First-principles data

SrMgPt2Sn [I-4m2] by PET-MAD-S 1.6 (machine-learned potential) -> atomic volume 22.3 Å^3/atom
monoclinic Pd5Au2Zn2 [C2/m, #12] by GGA-PBEsol -> lowest zone-centre optic mode frequency (negative when imaginary) 77.38 cm⁻¹
monoclinic HfPtSe3Te [Cm, #8], ultrathin sheet, 2-layer stack by LDA (remark: doubtful) -> electron work function 4.97 eV
tetragonal Ra2TeF2 [I4/mmm, #139], Te-site As (As_Te), 1 out of 5 by r²SCAN -> cell spin magnetic moment 1 Bohr magnetons
monoclinic SnGe3Si12 [Cm, #8], neutral native Si interstitial (Si_i), relative to the pure elements, supercell of 48 atoms by PET-OMat-S (machine-learned potential) -> ΔE_f 2.64 eV
monoclinic Fr3YLu2S6 [C2/m, #12] by r²SCAN+SOC -> heat of formation -2.08 eV/atom
monoclinic La4B2N5 [C2/m, #12] by PBEsol+D3(BJ) (remark: doubtful: it includes the strain energy of another functional's geometry) -> heat of formation -1.54 eV/atom
monoclinic Sn2Bi10Se9O12 [Cm, #8], two widely spaced dopants by mBEEF (remark: doubtful: it includes the strain energy of another functional's geometry) -> binding energy E_b of the defect pair (negative for attraction) -0.716 eV
orthorhombic InGaAs2 [Pmm2, #25], As-site Bi (Bi_As) (next to 3 Ga and 1 In), 1 out of 12 by r²SCAN-L (remark: doubtful: it includes the strain energy of another functional's geometry) -> energy of substitution 0.99 eV
L10 AuCu [P4/mmm], Ge substituting for Au, 6.25% Ge by WC -> density of states N(E) averaged over approximately E_F ± 0.4 eV 0.268 states/eV per atom
monoclinic Pt2NiCuAl6 [Cm, #8] by GGA-PBEsol -> Debye temperature from elastic constants 444.5 K
ZrVMn4 [F-43m], neutral Mn vacancy, 24-atom cell by GGA-PBEsol -> density of states N(E) averaged over approximately E_F ± 0.4 eV 1.428 states/eV per atom, spin polarisation in the vicinity of the Fermi level 2.41 %, cell spin magnetic moment 1.498 Bohr magnetons, largest atomic spin magnetic moment 0.175 Bohr magnetons
tetragonal CaY2SnN [P4/mmm, #123], neutral antisite Ca on the Y sublattice (Ca_Y), 30 atoms/cell by r²SCAN -> avg. 1NN radial relaxation around the defect (+ outward, − inward) 0.047 Å, largest displacement magnitude among host-lattice atoms 0.047 Å
Mg2Zr2Zn, film, in (001) orientation,, approximately 10 Å thick, indexed in the ordered unit cell, with In on the outermost Mg sites by optB88-vdW -> density of states N(E) averaged over approximately E_F ± 0.2 eV 1.134 states/eV per atom
monoclinic Hf4TaNb3N8 [Pm, #6], neutral missing Hf atom (v_Hf) (site 2 of 4), 32 atoms/cell by r²SCAN -> density of states N(E) averaged over approximately E_F ± 0.4 eV 0.330 states/eV per atom
monoclinic Sc3Zr2Co2 [C2/m, #12], (001) surface plane, 14.9 Å slab by SevenNet-l3i5 (machine-learned potential) -> surface energy γ 0.93 J/m2
monoclinic Sc2PdPt3Zn3 [Cm, #8] by GGA-PBEsol -> density of states N(E) averaged over approximately E_F ± 0.4 eV 0.338 states/eV per atom, excess enthalpy over a mechanical mixture of C2/m Sc2Pt4Zn3 and C2/m Sc2Pd4Zn3 -6.005 meV atom⁻¹
orthorhombic Zr2Ti3N5 [Immm, #71], (010) surface plane, 4.4 Å slab by LDA (remark: doubtful: it includes the strain energy of another functional's geometry) -> surface energy γ 1.80 J/m2
tetragonal K5PtAgO2 [P4/mmm, #123] by SevenNet-0 (machine-learned potential) -> atomic volume 29.9 Å^3/atom
Mn2GeI6 [P-31m] by LDA (VWN) (remark: not the ground state) -> net spin moment 1.11 Bohr magnetons per atom
tetragonal CuAl3P2Se2 [P-4m2, #115], P-site Sn (Sn_P), 1 out of 8 by N12 (remark: doubtful: it includes the strain energy of another functional's geometry) -> energy of substitution 2.91 eV
trigonal Ga3Al19In2Sb24 [P3, #143], two widely spaced dopants by AM05 -> calculated max. energy gap near E_F 0.568 eV, calculated E_gap (HOMO-LUMO) 0.568 eV
TaMoRh3Co3 [P-6m2] by PBEsol+DMFT -> largest paramagnetic-state d-shell local moment at long times 0.343 Bohr magnetons, max. d-shell μ_inst 1.788 Bohr magnetons
blossite (Cu2V2O7), (010) surface plane, 10.2 Å slab by HSE (remark: not the ground state) -> net spin moment 0.18 Bohr magnetons per atom
Ba2TiRuO6 [P4/mmm] by TM -> density of states N(E) averaged over approximately E_F ± 0.4 eV 0.368 states/eV per atom
tetragonal NbPt8 [I4/mmm, #139], (001) surface plane, 7.8 Å slab by rMS-RPBEl -> electron work function 5.15 eV
TaWS2Se2, neutral missing S atom (v_S) (next to 2 Ta and 1 W) in a sheet, relative to the pure elements, supercell of 36 atoms by r²SCAN+SOC (remark: doubtful: it includes the strain energy of another functional's geometry) -> ΔE_f 3.08 eV
tetragonal Cu2ZnAsS4 [I-42m, #121], S-site P (P_S), 1 out of 16 by r²SCAN -> a-axis length 5.355 Å, c 10.69 Å, average distance from the impurity site to the 4 nearest atoms 2.264 Å, volumetric strain based on volume per atom -0.700 %
tetragonal Fr5HF4 [I4/m, #87], (110) surface plane, 13.7 Å slab by HSE12+SOC -> ionization energy 3.87 eV
rhombohedral NbMo6 [R-3, #148] by GGA-PBEsol -> density of states N(E) averaged over approximately E_F ± 0.4 eV 0.565 states/eV per atom
monoclinic KRbNbBr2I4 [C2, #5] by r²SCAN -> ρ_calc 4.236 g/cm³, average nearest-neighbour interatomic distance 2.895 Å, a-axis length 10.39 Å, b 11.76 Å, c 7.674 Å, lattice angle β of the conventional cell 132.3 degrees
orthorhombic MgP2 [Pna21, #33], neutral missing Mg atom (v_Mg), 48-atom cell, Mg-rich growth conditions by r²SCAN -> ΔE_f 3.94 eV